Simulation summary

Formula	Space group	Method	Remark	Result
Bi₂AcNa₃Se₄S₂	No. 12	DFT-r2SCAN	-	D_calc 5.59 g/cm^3; energy relative to competing phases 25 meV/atom; energy of cohesion 3.53 eV per atom
SnCrSrAs₂	No. 129	DFT-r2SCAN	-	maximum local magnetic moment 3.03 Bohr magnetons; magnetisation μ0M 0.00 T; absolute value of the spin polarization at EF 0.00 %; energy by which FM order is favored over the best competing order -14 meV per magnetic atom
Co₃Ge	No. 123	DFT-r2SCAN	-	magnetization μ_0M (r2SCAN) 1.29 T
FeK₄Te₃	No. 1	DFT-HSE06	the magnetic order is undecided	maximum local magnetic moment 3.49 Bohr magnetons; magnetisation μ0M 0.08 T; energy by which FM order is favored over the best competing order -35 meV per magnetic atom